First-principles data

With LAK on r²SCAN geometries, we obtain for a Zn atom (neighbours O at 1.89, 1.94 and 2.07 Å; H at 1.71 Å; nearest metal Ga at 2.66 Å; 1.71 Å from the defect) at interstitial H (charge -1; as H on metal; nearest metals Zn at 1.7 Å, In at 1.8 Å, Zn at 2.9 Å, Ga at 3.2 Å and In at 3.4 Å) in InGaZnO4 quenched into the amorphous state at 270 K ps⁻¹ (remark: such values missed their lab check; a learned potential made the glass; usually not the lowest form at this charge; includes a lasting rearrangement of the glass) a quadrupole coupling C_Q of ⁶⁷Zn of -22.3 MHz and a field-gradient asymmetry η of 0.39.
With RPBE on r²SCAN geometries, we obtain for Hf on Ru's site in Ru (space group P63/mmc) (remark: not checked against measurements) a solution energy (against bulk Hf) of -0.57 eV.
Calculations on Mg-doped rocksalt Al0.75Sc0.25N with 12.5% cation substitution and charge-compensating vacancies on 4.17% of the nitrogen sites (stress-free, one quasi-random Al30Sc12Mg6N46 cell) with HSE06 on r²SCAN+rVV10 geometries (remark: not checked against measurements) yield a highest filled level relative to the wurtzite phase's (aligned at the anions) of 0.76 eV and a lowest empty level relative to the wurtzite phase's (aligned at the anions) of 0.25 eV.
Calculations on a recoil event initiated on the silicon sublattice of Si (space group Fd-3m, No. 227) (bonded to 4 Si, 144-atom cell at 0 K, kicked about 3° off [-2-1-1], 59° from pointing at a bonded neighbour, on a line that passes 0.8 Å from the Si atom 4.4 Å ahead, one trajectory after a recoil of 11.9 eV) with r²SCAN molecular dynamics (remark: from the last frame, without relaxing) yield a number of vacant Si sites left of 1, a number of atoms left out of place (interstitial, shifted or on another element's site) of 1, a number of atoms that took a like atom's site of 1 and a final distance of the struck atom from its site of 4.5 Å.
Calculations on the reaction O-H* + SiH3(NiPr2) → O-SiH3* + HNiPr2 (first ligand exchange) on a-SiO2 surface, OH coverage 4.1 nm⁻² (1.45 nm² cell) with RPBE//r²SCAN+rVV10 (remark: not checked against measurements; one patch of a glass that a learned potential made; the reference surface relaxed to a lower form) yield an adsorption energy before reaction (negative if bound) of 0.32 eV, a reaction energy (from the separated reactants to the separated products) of -0.69 eV, a reaction energy (from the separated reactants to the separated products, at the best site found) of -0.69 eV, a reaction energy (from the separated reactants to the adsorbed products, before desorption) of 0.22 eV and a desorption energy of the gaseous product of -0.91 eV.
Calculations on the etch step *TiF2 + HF(g) → *TiF2-F + H (on 1 O) (HF splitting its H-F bond; once the site has reacted with 2 HF) on bare anatase TiO2(101) (1.16 nm² cell) with ωB97M-V//r²SCAN+rVV10 (remark: not checked against measurements) yield an adsorption energy before reaction (negative if bound) of -0.67 eV and a reaction energy (from the separated reactants to the product) of -0.40 eV.
Calculations on Ir adatom on free-standing graphene with a tetravacancy (one C and its three nearest neighbours removed) with rev-vdW-DF2 on r²SCAN+rVV10 geometries (remark: the same calculation in r2SCAN+rVV10 missed its lab check) yield a binding energy (at its deepest site, against the free atom, positive if bound) of 6.75 eV and an energy relative to an adatom on the pristine sheet (at its deepest site) of -5.25 eV.
With r²SCAN+rVV10, we obtain for the reaction SnH4(g) + H* → SnH3* + H2(g) (exchange with a surface group; the two bonds swap partners) at a surface Ge atom on H-terminated Ge(110) (1.36 nm² cell) (remark: other bonds change too; the product isn't quite the equation's) a zero-point correction to the reaction energy (from the separated reactants to the separated products) of -0.11 eV.